MoSi<sub>2</sub> (I4/mmm), 1/2[1-11](110) slip, cut at d = 2.33 Å, normal strain ε<sub>⊥</sub> = +3% (tension positive), with the work term of the constant normal stress included by PBEsol on r2SCAN geometries (remark: not checked against measurements) -> unstable stacking fault energy γ<sub>usf</sub> with in-plane relaxation also allowed 1865 mJ/m²
Ru (P6<sub>3</sub>/mmc), 1/3[1-100](0001) slip, biaxially stretched by 2% in the plane by PBEsol on r2SCAN geometries (remark: not checked against measurements) -> γ<sub>us</sub> (normal relaxation only) 1062 mJ/m², generalised stacking fault energy at complete slip, with relaxation restricted to the normal direction 727 mJ/m²
AlIr (Pm-3m), shear displacement by [001] across the (110) plane, compressed by 3% perpendicular to the plane, with the work term for that constant stress included by r2SCAN (remark: not checked against measurements; the true top may lie between two points) -> unstable stacking fault energy γ<sub>usf</sub> with in-plane relaxation also allowed 1191 mJ/m², fractional slip displacement at the energy maximum, with lateral as well as normal relaxation 0.73
GaAs (F-43m), 1/6[11-2](111) slip, glide set, 2% biaxial tensile strain in the slip plane by LDA on r2SCAN geometries (remark: not checked against measurements) -> γ<sub>us</sub> (normal relaxation only) 1250 mJ/m², generalised stacking fault energy at complete slip, with relaxation restricted to the normal direction 64.0 mJ/m²